Computed values

compound  case  theory  remark  solute segregation energy, referenced to a substitutional site in bulk Mo (negative values favour segregation) [eV]
bcc Mo Σ11 (113)[11̄0] symmetric tilt grain boundary containing Mg  Mo substitutional site, 2.3 Å off the boundary plane, 1 solute/0.99 nm²  DFT-r2SCAN  this method missed its lab check  -0.12